{"compound": "NdNi2SbO6", "space_group": "P63/m", "method": "r²SCAN+U+rVV10", "average volume per atom [A^3/atom]": 11.8}
{"compound": "CuZnMnGaO4", "space_group": "I-4, no. 82", "method": "r²SCAN+U", "average volume per atom [A^3/atom]": 12.2}